Task: estimate the HSE06 result for one absorbed water molecule (undissociated or split into a hydroxyl pair) in an amorphous oxide with cation ratio In:Ga:Zn = 5:1:3 (mean of void-adjacent sites) (remark: a learned potential made the glass; not checked against measurements, and a related check on crystals missed).
Answer: energy as two hydroxyls less that as the whole molecule -0.90 eV

Task: estimate the HSE06 on r2SCAN geometries result for a Ga atom (bonded to 4 O; 3.96 Å from the defect) at interstitial H (charge +1; as a hydroxyl; nearest metals In at 2.7 Å, In at 2.7 Å, Ga at 2.9 Å, In at 3.6 Å and Ga at 4.0 Å) in low-density amorphous InGaZnO4 (5.53 g/cm³) (remark: such values missed their lab check; a learned potential made the glass; the sign means little, as η is near 1).
Answer: quadrupole coupling C_Q of ⁷¹Ga 18.8 MHz

Q: What does r2SCAN give for a Zn atom (bonded to 4 O; 2.92 Å from the defect) at an O vacancy (charge +2; the missing O was bonded to 1 In and 2 Zn; nearest metals In at 2.3 Å, Zn at 2.6 Å, Zn at 2.9 Å, Zn at 2.9 Å and Zn at 3.1 Å) in amorphous InGaZnO_x (In/Ga/Zn molar ratio 1/3/6) (remark: such values missed their lab check; a learned potential made the glass)?
A: The quadrupole coupling C_Q of ⁶⁷Zn is -21.0 MHz and the field-gradient asymmetry η is 0.23.

Task: estimate the binary-encounter-Bethe (BEB) theory on Hartree-Fock orbitals with an ωB97M-V threshold result for gaseous SiEtF2 (name: ethyldifluorosilicon) (remark: not checked against measurements).
Answer: peak total electron-impact ionization cross section 9.56 Å² and electron energy at the peak of the ionization cross section 86 eV

Task: estimate the harmonic transition-state theory on optB88-vdW//rev-vdW-DF2 result for SiH2Br2(ads) → SiHBr2(ads) + H(ads) on the Mo(111) surface (remark: the same calculation in rev-vdW-DF2 missed its lab check on barriers; it probably has a faster way to split; the saddle is mainly another motion than the bond's breaking; further bonds break past the saddle).
Answer: log10 of the forward rate constant in s⁻¹ (200 °C) 12.5, log10 of the forward rate constant in s⁻¹ (300 °C) 12.6, log10 of the forward rate constant in s⁻¹ (400 °C) 12.6, log10 of the backward rate constant in s⁻¹ (300 °C, per site at unit coverages) -6.5 and log10 of the reaction probability per collision from the gas (300 °C) 0.0

Q: What does transition-state theory on CCSD(T)//PBE0-D3(BJ) give for the gas-phase reaction MoCpMe(CO)3 + NH3 → MoCp(NH2)(CO)3 + CH4 (remark: not checked against measurements; the barrier from the reactants' complex may be much higher)?
A: The log10 of the rate per molecule in s⁻¹ under 100 Pa of the co-reactant (200 °C) is -23.1, the log10 of the rate per molecule in s⁻¹ under 100 Pa of the co-reactant (300 °C) is -18.6 and the log10 of the rate per molecule in s⁻¹ under 100 Pa of the co-reactant (400 °C) is -15.3.

Task: estimate the r2SCAN+rVV10 result for tetragonal (P42/nmc) ZrO2 with Ca on 3.12% of the cation sites and Ta on 6.25% of the cation sites (stress-free, one quasi-random Zr29Ta2CaO64 cell) (remark: this method missed its lab check).
Answer: mean static permittivity (at fixed strain) 50.4, lowest principal static permittivity (at fixed strain) 20.3, middle principal static permittivity (at fixed strain) 58.4 and highest principal static permittivity (at fixed strain) 72.6

Task: estimate the B2GP-PLYP-D3(BJ)//ωB97X-D3(BJ) result for the reaction TaCl4(OSiH3)(g) + e⁻ → TaCl3(OSiH3)⁻(g) + Cl(g) (remark: not checked against measurements).
Answer: thermochemical threshold energy at 0 K 2.33 eV

Task: estimate the rev-vdW-DF2 result for the reaction Rh(CH2CHCH2)(CO)2* → Rh(CH2CHCH2)(CO)* + CO* on Si-terminated MnP-type RhSi(011) (axes b < a < c).
Answer: Rh-C distance in the transition state (breaking bond) 4.05 Å, magnitude of the transition state's imaginary frequency (rigid slab) 91 cm-1, net Bader charge on the adsorbate in the transition state -1.08 e and zero-point correction to the forward barrier -0.05 eV

Task: estimate the HSE06 (relaxed in HSE06) result for oxygen vacancy in amorphous In–Zn–O (In:Zn = 1:2) (N = 156 atoms, sample 5) (remark: a learned potential made the glass; not checked against measurements; the highest saddle's energy is only estimated).
Answer: long-range migration barrier from the deepest site (charge +2) 1.12 eV

Task: estimate the r2SCAN-D4/SMD//B3LYP-D4 with no outer waters and a literature proton hydration energy result for the dissociation of [FeF2(H2O)4] into [FeF2(OH)(H2O)]⁻, H⁺ and 2 H2O in water (remark: the same calculation in ωB97M-V/SMD missed its lab check; the method's mean absolute error on like measurements is 4.0 log units).
Answer: pKa at 25 °C 14.6

Q: What does LDA on r2SCAN+rVV10 geometries give for a free-standing (101) slab of tetragonal (P42/nmc) HfO2 with 6 cation layers (indexing cell: 3.6 × 3.6 × 5.2 Å, surfaces: bare, defects per 45 Å² cell: 2 Al_Hf and 1 V_O, dopant position: second cation layer) (remark: not checked against measurements; the doped film is only metastable)?
A: The solution energy (taking up corundum and giving off monoclinic HfO2) is 0.674 eV per Al and the change on doping in the vacuum-level step (face near the dopants minus far face) is -0.78 eV.

Task: estimate the r2SCAN+rVV10 result for the reaction Si-CH3 + NH3 → Si-NH2 + CH4 of one molecule with one Si-CH3 bond in porous carbon-doped oxide (SiCOH) with a methyl-to-silicon ratio of 2:3 (Si27C18O45H54 supercell) (single site chosen for a low-energy transition state: bond length 1.84 Å, Si under attack with 3 O and 1 C neighbors, departing C with 3 H and 1 Si neighbors and angles to the bond of 109°, 112° and 112°) (remark: the glass is a bond-switching model).
Answer: theoretical gap of the cell at Γ (before the molecule comes) 6.33 eV, theoretical gap of the cell at Γ (with the molecule beside it, before it reacts) 5.03 eV, theoretical gap of the cell at Γ (at the transition state) 4.17 eV and theoretical gap of the cell at Γ (in the product) 5.18 eV

Q: What does ωB97M-V/SMD//B3LYP-D4 give for the intermediate in the aqueous cleavage of the Si-O bond of Si(OH)3-OSn(OH)3 (a cluster model of a silicate of Sn) by OH⁻ (3 further explicit waters, etchant at 1 mol/L, associative path; at this point: adduct)?
A: The Si-O Wiberg bond order (bond to the leaving group) is 0.44, the intrinsic atomic orbital charge on the central Si is 1.86 e and the intrinsic atomic orbital charge on the leaving O is -0.86 e.

Task: estimate the r2SCAN+rVV10 with HSE06 band edges result for the point defect Ge_{As} in monoclinic arsenic triselenide in No. 14 (Wyckoff site 4e with 3 Se neighbors at an average distance of 2.42 Å, under the growth conditions most favorable to the defect, Δμ_Ge = -0.44 eV and Δμ_As = 0 eV relative to the elemental phases) (remark: not checked against measurements).
Answer: formation energy with Fermi level at valence band top (charge +1) 0.17 eV, formation energy with Fermi level at valence band top (charge 0) 0.89 eV, formation energy with Fermi level at valence band top (charge -1) 1.65 eV and formation energy with Fermi level in mid gap 0.65 eV

Task: estimate the rev-vdW-DF2 result for the surface reaction CH2CC(ads) → CHCC(ads) + H(ads) on ScSi(010) with mixed Sc/Si termination (c < a < b) (remark: not checked against measurements; the program warned about an electronic state).
Answer: reaction energy (each species adsorbed separately) 0.20 eV